First-principles data

VMnLi4As3O12 in P1, no. 1
functional: SOGGA
G_VRH: 32.54 GPa
Young's modulus (Voigt–Reuss–Hill average): 85.35 GPa
maximum local spin moment: 4.389 μ_B
ν (Hill average): 0.311
longitudinal wave velocity of the polycrystalline aggregate: 5.739 km/s
polycrystalline shear wave velocity: 3.004 km/s